{"compound": "MoO₃/InSe vdW heterojunction", "method": "r²SCAN+rVV10", "remark": "unreliable, as it has next to no gap", "interlayer binding energy per unit area [meV/Å^2]": 8.91, "interlayer distance [Å]": 3.00, "interlayer dipole step [eV]": 0.683}
{"compound": "PtTeS/ZrS₂ vdW heterojunction", "method": "r²SCAN+rVV10", "interlayer binding energy per unit area [meV/Å^2]": 14.3, "interlayer distance [Å]": 3.26, "interlayer dipole step [eV]": 0.0348}
{"compound": "BiI₃/WSi₂N₄ vdW heterojunction", "method": "r²SCAN+rVV10", "interlayer binding energy per unit area [meV/Å^2]": 13.6, "interlayer distance [Å]": 3.54, "interlayer dipole step [eV]": 0.0611}
{"compound": "WSeS/HfSe₂ vdW heterojunction", "method": "r²SCAN+rVV10", "interlayer binding energy per unit area [meV/Å^2]": 15.6, "interlayer distance [Å]": 3.42, "interlayer dipole step [eV]": -0.0168}
{"compound": "TeO2 on SnS2", "method": "r²SCAN+rVV10", "interlayer binding energy per unit area [meV/Å^2]": 13.5, "interlayer distance [Å]": 3.12, "interlayer dipole step [eV]": -0.0300}
{"compound": "PtS₂/WS₂ vdW heterojunction", "method": "r²SCAN+rVV10", "interlayer binding energy per unit area [meV/Å^2]": 16.2, "interlayer distance [Å]": 3.41, "interlayer dipole step [eV]": 0.0348}
{"compound": "BiTeBr/GaS vdW heterojunction", "method": "r²SCAN+rVV10", "interlayer binding energy per unit area [meV/Å^2]": 10.8, "interlayer distance [Å]": 3.44, "interlayer dipole step [eV]": 0.00592}
{"compound": "SiH/MoTeS vdW heterojunction", "method": "r²SCAN+rVV10", "interlayer binding energy per unit area [meV/Å^2]": 9.92, "interlayer distance [Å]": 2.65, "interlayer dipole step [eV]": -0.0588}
{"compound": "MoTeS/PtSTe vdW heterojunction", "method": "r²SCAN+rVV10", "interlayer binding energy per unit area [meV/Å^2]": 16.9, "interlayer distance [Å]": 3.52, "interlayer dipole step [eV]": 0.272}
{"compound": "SnS₂/MoTe₂ vdW heterojunction", "method": "r²SCAN+rVV10", "remark": "unreliable, as it has next to no gap", "interlayer binding energy per unit area [meV/Å^2]": 14.6, "interlayer distance [Å]": 3.65, "interlayer dipole step [eV]": 0.0528}
{"compound": "Bi₂Te₂S/Sb₂Te₃ vdW heterojunction", "method": "r²SCAN+rVV10", "interlayer binding energy per unit area [meV/Å^2]": 14.8, "interlayer distance [Å]": 3.58, "interlayer dipole step [eV]": 0.0208}
{"compound": "PtTeS on MoSe2", "method": "r²SCAN+rVV10", "interlayer binding energy per unit area [meV/Å^2]": 16.9, "interlayer distance [Å]": 3.31, "interlayer dipole step [eV]": 0.273}
{"compound": "Mo₀.₇₅W₀.₂₅Se₂/MoSTe vdW heterojunction", "method": "r²SCAN+rVV10", "interlayer binding energy per unit area [meV/Å^2]": 18.0, "interlayer distance [Å]": 3.74, "interlayer dipole step [eV]": 0.128}
{"compound": "WTeSe/ZrSe₂ vdW heterojunction", "method": "r²SCAN+rVV10", "interlayer binding energy per unit area [meV/Å^2]": 15.7, "interlayer distance [Å]": 3.44, "interlayer dipole step [eV]": -0.105}
{"compound": "BiTeI/WSeS vdW heterojunction", "method": "r²SCAN+rVV10", "interlayer binding energy per unit area [meV/Å^2]": 13.5, "interlayer distance [Å]": 3.52, "interlayer dipole step [eV]": -0.0291}
{"compound": "MoTeS/MoSeTe vdW heterojunction", "method": "r²SCAN+rVV10", "remark": "unreliable, as it has next to no gap", "interlayer binding energy per unit area [meV/Å^2]": 18.2, "interlayer distance [Å]": 3.59, "interlayer dipole step [eV]": 0.237}
{"compound": "MoTeS on MoSe2", "method": "r²SCAN+rVV10", "interlayer binding energy per unit area [meV/Å^2]": 17.6, "interlayer distance [Å]": 3.42, "interlayer dipole step [eV]": 0.0907}
{"compound": "ZrS₂/WSTe vdW heterojunction", "method": "r²SCAN+rVV10", "remark": "unreliable, as it has next to no gap", "interlayer binding energy per unit area [meV/Å^2]": 16.9, "interlayer distance [Å]": 3.56, "interlayer dipole step [eV]": 0.685}
{"compound": "PtTeS/MoSeTe vdW heterojunction", "method": "r²SCAN+rVV10", "remark": "unreliable, as it has next to no gap", "interlayer binding energy per unit area [meV/Å^2]": 17.5, "interlayer distance [Å]": 3.49, "interlayer dipole step [eV]": 0.490}
{"compound": "MoSeS/WS₂ vdW heterojunction", "method": "r²SCAN+rVV10", "interlayer binding energy per unit area [meV/Å^2]": 17.7, "interlayer distance [Å]": 3.41, "interlayer dipole step [eV]": 0.0282}
{"compound": "BiTeI/PtSe₂ vdW heterojunction", "method": "r²SCAN+rVV10", "interlayer binding energy per unit area [meV/Å^2]": 12.3, "interlayer distance [Å]": 3.58, "interlayer dipole step [eV]": -0.0633}
{"compound": "HfSeS/PtSeS vdW heterojunction", "method": "r²SCAN+rVV10", "interlayer binding energy per unit area [meV/Å^2]": 14.3, "interlayer distance [Å]": 3.28, "interlayer dipole step [eV]": -0.0367}
{"compound": "WSeS on Mo0.5W0.5S2", "method": "r²SCAN+rVV10", "interlayer binding energy per unit area [meV/Å^2]": 17.7, "interlayer distance [Å]": 3.41, "interlayer dipole step [eV]": -0.0152}
{"compound": "WTeSe/ZrS₂ vdW heterojunction", "method": "r²SCAN+rVV10", "interlayer binding energy per unit area [meV/Å^2]": 15.9, "interlayer distance [Å]": 3.36, "interlayer dipole step [eV]": -0.146}
{"compound": "PtTe₂/PdS₂ vdW heterojunction", "method": "r²SCAN+rVV10", "interlayer binding energy per unit area [meV/Å^2]": 15.9, "interlayer distance [Å]": 3.37, "interlayer dipole step [eV]": 0.00247}
{"compound": "WSTe on HfS2", "method": "r²SCAN+rVV10", "remark": "unreliable, as it has next to no gap", "interlayer binding energy per unit area [meV/Å^2]": 16.8, "interlayer distance [Å]": 3.62, "interlayer dipole step [eV]": -0.634}
{"compound": "HfS2 on TeO2", "method": "r²SCAN+rVV10", "interlayer binding energy per unit area [meV/Å^2]": 14.5, "interlayer distance [Å]": 3.05, "interlayer dipole step [eV]": 0.0468}
{"compound": "WTeSe on MoSe2", "method": "r²SCAN+rVV10", "interlayer binding energy per unit area [meV/Å^2]": 17.4, "interlayer distance [Å]": 3.53, "interlayer dipole step [eV]": -0.0196}
{"compound": "PtTeS/PdS₂ vdW heterojunction", "method": "r²SCAN+rVV10", "interlayer binding energy per unit area [meV/Å^2]": 16.9, "interlayer distance [Å]": 3.07, "interlayer dipole step [eV]": 0.309}
{"compound": "MoTeS on PdSe2", "method": "r²SCAN+rVV10", "interlayer binding energy per unit area [meV/Å^2]": 16.3, "interlayer distance [Å]": 3.21, "interlayer dipole step [eV]": 0.101}
{"compound": "BiTeCl on PdS2", "method": "r²SCAN+rVV10", "interlayer binding energy per unit area [meV/Å^2]": 11.2, "interlayer distance [Å]": 3.18, "interlayer dipole step [eV]": -0.00949}
{"compound": "PtSe2 on PtS2", "method": "r²SCAN+rVV10", "interlayer binding energy per unit area [meV/Å^2]": 14.8, "interlayer distance [Å]": 3.37, "interlayer dipole step [eV]": -0.0583}